compound  case  method  remark  ΔE_rxn per molecule (vs uncoated surface + gas, negative if favourable) [eV]
Si(111), with one OH on each top Si atom  ordered monolayer of the silanetriol C18H40O3Si (O-H* + R-Si(OH)3 → O-Si(OH)2R* + H2O, R = octadecyl), 3.13 molecules per nm², 2 per cell  optB88-vdW on rev-vdW-DF2 geometries  not checked against measurements; the silanes aren't cross-linked  -3.13
rutile TiO2, clean (110) surface  ordered monolayer of the sulfonic acid C18H38O3S (R-SO3H → RSO3* + H*, R = octadecyl, H* on a surface anion), 2.61 molecules per nm², 1 per cell  BEEF-vdW on rev-vdW-DF2 geometries  not checked against measurements; sensitive to the slab's thickness  -2.86